compound, case, method, remark, harmonic frequency ω [cm-1], harmonic frequency with H replaced by D [cm-1]
α-cristobalite SiO2(101) surface with 4.9 single silanol groups per nm², "band of the skeletal bend at N bonded to two C and Hf (mixed with the Hf-N stretch of N bonded to two C and Hf; one mode per cell) at the reacting site after the step Hf-O-H* + Hf(NMe2)4 → Hf-O-Hf(NMe2)3* + HNMe2 (earlier: HfCl4 binds at O-H and loses Cl as HCl, then H2O replaces the grafted group's Cl with OH, releasing HCl (three times)), 1.6 nm² cell", r2SCAN+rVV10, such values missed their lab check in r2SCAN+rVV10; the product may have lower forms, 490, 428